Calculated properties

At the an optimally tuned hybrid (PBE-based, with a spin-orbit correction) level, Ba4ZrO6 (R-3c) shows a calculated direct–fundamental bandgap difference (optimally tuned hybrid functional) of 0.00 eV.